DFT results

am-Ga$_{2}$O$_{3}$, O atom (bonded to 3 Ga; 2.19 Å from the defect) at an O vacancy with one H 2.5 Å away (charge -1; as H on metal; the missing O was bonded to 3 Ga; the metals nearest to the vacant site are Ga at 1.1 Å, Ga at 1.6 Å, Ga at 2.5 Å, Ga at 3.1 Å and Ga at 3.4 Å) by HSE06 on r²SCAN geometries (remark: such values missed their lab check; a learned potential made the glass; metals trap two of the electrons) → quadrupole coupling C_Q of ¹⁷O 6.90 MHz
amorphous In-Ga-Zn oxide (In:Ga:Zn = 2:1:1), O atom (bonded to 3 In and 1 Zn; 2.43 Å from the defect) at an O vacancy holding one H (charge -1; as H on metal; the missing O was bonded to 1 In, 1 Ga and 1 Zn; nearest metals Ga at 1.5 Å, In at 1.8 Å, Zn at 2.1 Å, In at 3.6 Å and In at 3.6 Å) by LAK on r²SCAN geometries (remark: such values missed their lab check; a learned potential made the glass; it may ionize in a larger cell; metals trap two of the electrons, and in HSE06 such forms are almost never as stable as charge +1; the sign means little, as η is near 1) → quadrupole coupling C_Q of ¹⁷O -3.11 MHz